r²SCAN+U gives nickel pyrovanadate (Ni2V2O7) in Fdd2, No. 43 a bulk modulus B_0 of 82 GPa.